cubic Y2O3 in Ia-3, Ca on Y's site next to F on O's site, charge -1, spin 1/2, on the Y site with 6 O at a mean 2.28 Å, about C1 symmetry, nucleus: Y with 6 O at 2.24 to 2.38 Å, 3.82 Å from the atom with the most spin; DD-PBE0 on HSE06 geometries; ∫(ρ↑ − ρ↓) dV over the atom's Voronoi cell: 0.137 electrons
sinoite (Si2N2O), carbon–vacancy complex (C_N–V_N), most stable geometry for each charge state; DD-r²SCAN (remark: the supercell may bias an open shell's anisotropy; not checked against measurements); dΔE_f/dε for (001) in-plane biaxial strain (positive in tension), q = -1, ε_F = 0 at the VBM: 108 meV/%; dE_f/dε (uniaxial stress ∥ [100], tensile ε > 0, q = -1, E_F = E_VBM): -3 meV/%
polar orthorhombic (Pca21) HfO2 with La on 12.5% of the cation sites and Mo on 6.25% of the cation sites, stress-free, one quasi-random Hf26La4Mo2O64 cell, single domain, axis 1 the long one and 3 along the polarization as counted from fluorite; HSE (remark: not checked against measurements); elastic constant C11: 136 GPa; elastic constant C22: 314 GPa; elastic constant C33: 313 GPa; elastic constant C23: 100 GPa; elastic constant C13: 23 GPa; elastic constant C12: 57 GPa
S on Si's site with added H near the interface of pseudomorphic Si0.75Ge0.25 on Si(001), 3.4 Å from interface 1 on the Si side; r²SCAN (remark: one site in one model; this method missed its lab check); Si–H bond length in charge state +1: 1.467 angstrom; harmonic ν(Si-H) at charge state +1: 2285 1/cm; anharmonically corrected Si-H stretching frequency, q = +1: 2201 1/cm; harmonic Si-D stretch wavenumber at charge state +1: 1644 1/cm; anharmonic Si-D stretch wavenumber at charge state +1: 1601 1/cm
the aqueous cleavage of the Si-H bond of Si(SiH3)2(OH)-H (a cluster model of silicon) by HF2⁻ with NH4⁺, 3 further explicit waters, etchant at 1 mol/L, its parts already together, associative path; LC-ωPBE-D3(BJ)/SMD//B3LYP-D4 (remark: this method missed its lab check; the change with temperature is unreliable); base-10 logarithm of the per-bond Eyring rate in s⁻¹ at 80 °C and a pre-associated etchant concentration of 1 mol L⁻¹: 0.2
a-La2Hf2O7, reaction La-O + NH3 → La-NH2 + H-O of one molecule with one La-O bond, one representative site: d(La–O) = 2.55 Å, attacked La neighbors 8 O, leaving O neighbors 1 Hf + 3 La, ∠La–O–X = 90°, 102°, 103° from this bond; rev-vdW-DF2 on r²SCAN+rVV10 geometries (remark: the same calculation in r2SCAN+rVV10 missed its lab check on reaction energies; a learned potential made the glass; other bonds change too; the search is unsure in glasses with a metal; the energy may include a settling of the glass); energy change on reaction, starting from the free gas and the gas-free glass (negative when favoured): 1.38 eV
h-BN in P63/mmc, O on N's site next to a vacancy of B, at the measured lattice, charge -1, spin 1/2, about C2v symmetry, nucleus: B with 3 N at 1.39 to 1.47 Å, 1.39 Å from the atom with the most spin, mean of 2 alike; HSE (remark: in a test radical the isotropic part was over 25% off the all-electron value); isotropic hyperfine parameter a for ¹¹B: -8.40 MHz; A_dip(¹¹B) (A∥ = A_iso + 2A_dip): 3.33 MHz
amorphous In2O3, O atom (bonded to 4 In; 3.68 Å from the defect) at an O vacancy (charge +2; the missing O was bonded to 3 In; nearest metals In at 2.1 Å, In at 2.2 Å, In at 2.4 Å, In at 2.8 Å and In at 3.3 Å); HSE06 on r²SCAN geometries (remark: such values missed their lab check; a learned potential made the glass); C_Q (e²qQ/h) of ¹⁷O: 1.29 MHz
an As dangling bond (backed by one Al, one Ga and one In) near the interface of Al2O3 on As-terminated In0.5Ga0.5As(001), 1.0 Å into the In0.5Ga0.5As from interface 2, the lower As-terminated (001) face of In0.5Ga0.5As against Al2O3, total charge -1, reaction: As-H → bare As + H in a nearby bond; HISS (remark: one path at one site in one model; the bonds that change differ from those named; not checked against measurements); energy of the initial state relative to the neutral passivated site alone and an electron at the conduction edge of In0.5Ga0.5As: 0.35 eV; energy of the transition state relative to the neutral passivated site alone and an electron at the conduction edge of In0.5Ga0.5As: 1.31 eV; energy of the final state relative to the neutral passivated site alone and an electron at the conduction edge of In0.5Ga0.5As: 0.43 eV
surface-fluorinated monoclinic HfO2(-111) (F coverage: 18.3 atoms/nm²), ligand transfer F* + SnCl2 → Cl* + SnFCl, which hands Cl to a top Hf atom (originally bonded to 5 F and 3 O), A = 1.31 nm² per surface cell; r²SCAN+rVV10 (remark: the starting site has a lower form; the surface is metastable, as it has a lower form); zero-point energy correction to the pre-reaction adsorption energy: 0.03 eV
the gas-phase ion-pair formation e⁻ + As(SMe)3 → As(SMe)2⁺ + SMe⁻ + e⁻; CCSD(T)//ωB97X-D3(BJ) (remark: not checked against measurements); thermochemical onset at 0 K: 7.46 eV
(101)-oriented α-cristobalite SiO2 with a single-silanol surface concentration of 4.9 × 10¹⁴ cm⁻², surface O atom (bonded to H and Si, and to Ga of the adsorbate; donating an H bond to O; 0.1 Å below the adsorbate-free surface's top heavy atom) beside the adsorbed product of the step O-GaEt2* + NH3 → O-GaEt(NH2)* + C2H6 (earlier: GaEt3 binds at O-H and loses Et as C2H6), adsorbed at a surface density of 0.61 × 10¹⁴ per cm²; HSE06 ΔSCF on r²SCAN+rVV10 geometries (remark: its lab check passed, but had no case like this; the product may have lower forms); O 1s BE (vs. E_vac of the adsorbate-free surface, one-point calibration to experiment): 539.31 eV; O 1s core-level shift with respect to the substrate line: 1.36 eV
AlN, germanium–hydrogen complex (Ge_Al–H_i), net charge -1, electron spin 1/2, roughly Cs local symmetry; DD-PBE0 on HSE06 geometries (remark: this charge is never the stable one); total aluminum spin population: 0.11 electrons; total germanium spin population: 0.30 electrons; total hydrogen spin population: 0.01 electrons; total nitrogen spin population: 0.59 electrons
bare TiN(100) surface, reaction SiH2Cl2 → SiH2Cl* + Cl* (dissociative adsorption), lateral cell area of 1.16 nm²; r²SCAN+rVV10 (remark: not checked against measurements); binding energy before reaction (negative if bound): -1.80 eV
O-site F in amorphous In-Zn mixed oxide ([In]:[Zn] = 1:1), O site originally coordinated by two Zn at 1.87 and 1.95 Å and one In at 2.03 Å; HISS (remark: a learned potential made the glass; not checked against measurements; one site in one model); Fermi level, counted upwards from the conduction band minimum, at which the ion takes two electrons and parts into a neutral O vacancy and a distant ion (charge +1): -0.02 eV
amorphous In-Ga-Zn oxide (In:Ga:Zn = 1:3:2), Ga atom (bonded to 4 O at 1.82 to 1.89 Å) (the higher in coupling of 2 such), defect-free, quenched sample 8; r²SCAN (remark: such values missed their lab check; a learned potential made the glass); C_Q(⁷¹Ga): 14.9 MHz; asymmetry parameter of the nuclear quadrupole interaction: 0.64